{"formula": "CdB2O4", "sg": "Cccm", "case": "+1.6% uniaxial strain along [100]", "xc": "r²SCAN", "volume [Å³/atom]": 9}
{"formula": "CaAuAl", "sg": "P4/nmm", "xc": "r2SCAN+SOC", "energy of formation [eV/atom]": -0.7}
{"formula": "SnHg2ZnTe4", "sg": "Pmm2", "xc": "r²SCAN", "energy of formation [eV/atom]": -0.2}
{"formula": "cubic scandium gallium oxide Sc3GaO", "sg": "#221", "xc": "HSE", "density of states within about 0.2 eV of the Fermi level [states/eV per atom]": 0.475}
{"formula": "trigonal InGaPBi", "sg": "#156", "xc": "r2SCAN+SOC", "energy of formation [eV/atom]": -0.2}
{"formula": "Na2GaAlO4", "sg": "I-4", "xc": "LDA", "volume [Å³/atom]": 12}
{"formula": "cubic Ni2SiO4", "sg": "#227", "observed": "formation enthalpy -328 kcal/mol (spinel, 298 K)", "xc": "r²SCAN", "energy of formation [eV/atom]": -2.0}
{"formula": "cubic strontium indium oxide Sr3InO", "sg": "#221", "case": "(001) biaxial strain, ε = +2%", "xc": "rev-vdW-DF2", "density of states within about 0.2 eV of the Fermi level [states/eV per atom]": 0.901, "energy relative to the unstrained cell [meV/atom]": 2.026, "mean in-plane stress, positive in tension [GPa]": 0.711}
{"formula": "rhombohedral ordered CdS0.75Se0.125Te0.125", "sg": "#160", "case": "uniaxial strain ∥ [0001]: +1%", "xc": "GGA-PBEsol", "remark": "without LO-TO splitting", "top optical phonon [cm-1]": 289}
{"formula": "trigonal BaSbAsO6", "sg": "#149", "xc": "LDA", "remark": "without LO-TO splitting", "top optical phonon [cm-1]": 690}
{"formula": "LaCuO3", "sg": "R-3c", "case": "+1.2% uniaxial strain along [0001]", "xc": "LDA", "density of states within about 0.2 eV of the Fermi level [states/eV per atom]": 0.275}
{"formula": "N", "sg": "C2/c", "case": "at 8 GPa", "xc": "PBEsol+D3(BJ)", "lowest optical phonon at the zone centre (negative if imaginary) [cm⁻¹]": 129.6}
{"formula": "rhombohedral scandium tantalum carbide ScTaC2", "sg": "#166", "case": "with the lattice vectors of YTaC2", "xc": "r²SCAN", "density of states within about 0.2 eV of the Fermi level [states/eV per atom]": 0.132, "Drude plasma energy (mean over directions) [eV]": 3.535, "Drude plasma energy (in the basal plane) [eV]": 3.655, "Drude plasma energy (along c) [eV]": 3.281, "resistivity times mean free path, ρλ (mean over directions) [10⁻¹⁶ Ω m²]": 27.96, "resistivity times mean free path, ρλ (in the basal plane) [10⁻¹⁶ Ω m²]": 26.24}
{"formula": "trigonal Hg3Cd3S5Se", "sg": "#156", "xc": "PBE0", "calculated band gap [eV]": 1.3}
{"formula": "tetragonal Ba-Mg-La compound BaMg3La2", "sg": "#123", "case": "uniaxial strain ∥ [110]: -1.5%", "xc": "PET-OMAD-S (machine-learned potential)", "energy relative to the unstrained cell [meV/atom]": 0.144, "uniaxial stress, positive in tension [GPa]": -0.157}
{"formula": "orthorhombic BiSbIn2O6", "sg": "#31", "case": "uniaxial strain ∥ [001]: +1%", "xc": "r²SCAN", "remark": "without LO-TO splitting", "top optical phonon [cm-1]": 572}